First-principles data

Compound; Case; Theory; Remark; Result
reaction Me-amd* → CH3NC(CH3)NCH2* + H* on Ni-terminated δ-Ni2Si(100) (axes b < a < c); Me-amd: N,N'-dimethylacetamidinate; rev-vdW-DF2; this method missed its lab check; forward barrier Ea,fwd, referenced to the adsorbed reactant 0.84 eV
dissociation of adsorbed CH4 into adsorbed CH3 and H on Mo(111); -; r2SCAN+rVV10//rev-vdW-DF2; the same calculation in rev-vdW-DF2 missed its lab check; "forward barrier Ea,fwd, referenced to the adsorbed reactant 0.68 eV; transition-state energy referenced to the vapor-phase reactant 0.41 eV"
the reaction RhCp(CO)2* → Rh(cyclo[CCHCHCHCH])(CO)2* + H* on Rh(111) precovered with 5.1 O per nm²; 1.57 nm² cell; rev-vdW-DF2; this method missed its lab check on clean surfaces' barriers; "forward barrier Ea,fwd, referenced to the adsorbed reactant 1.19 eV; transition-state energy referenced to the vapor-phase reactant -1.54 eV; ΔEa,app (covered − clean), with gas-phase reference states 1.10 eV"
carbon-depositing step CCHO* → HCO* + C* on the (111) face of iridium; -; RPBE//rev-vdW-DF2; -; forward barrier Ea,fwd, referenced to the adsorbed reactant 0.99 eV
ligand dissociation step Ru(hfac)(CO)(a) → Ru(CO)(a) + hfac(a) at the (0001) face of Ru; hfac: hexafluoroacetylacetonate; rev-vdW-DF2; "this method missed its lab check; the saddle has no imaginary mode on a rigid slab"; forward barrier Ea,fwd, referenced to the adsorbed reactant 0.71 eV
IrH(PF3)2* → IrH(PF3)* + PF3* over the Si-terminated (011) facet of IrSi (b < a < c); -; RPBE//rev-vdW-DF2; -; forward barrier Ea,fwd, referenced to the adsorbed reactant 1.43 eV
reaction Al(C2H5)2(EtCp)* → Al(C2H5)(EtCp)* + C2H5* on Al/Ni-terminated NiAl(110); -; r2SCAN+rVV10//rev-vdW-DF2; "the same calculation in rev-vdW-DF2 missed its lab check; a bond is so stretched that an adsorbate may be little more than its pieces; the path may not begin at the reactant's pose"; forward barrier Ea,fwd, referenced to the adsorbed reactant 0.39 eV
dissociation of adsorbed TiCl into adsorbed Ti and adsorbed Cl on N/Ti-terminated TiN(100); -; r2SCAN+rVV10//rev-vdW-DF2; "the same calculation in rev-vdW-DF2 missed its lab check; the top lies below the separated reactants or products"; forward barrier Ea,fwd, referenced to the adsorbed reactant 1.21 eV